Computed values

- adsorbed TaBr5 on the aluminum-terminated (110) surface of Al3Ta already bearing 7.2 CH3 per square nanometer, periodic surface cell of 1.4 square nanometres: rev-vdW-DF2 (remark: an adsorbed state may be short-lived; the layer has a lower arrangement that the search missed) maximum Ta–Br bond distance in the adsorbate 2.49 Å